Simulation summary

compound, space group, theory, optical absorption per unit volume of a small spherical particle in water between 400 and 700 nm [μm²/μm³], optical absorption per unit volume of a small spherical particle in water between 700 and 1350 nm [μm²/μm³]
Ga₃AgCa₃Si₂, "P6̄2m, hexagonal", DFT (r2SCAN), 14, 3.9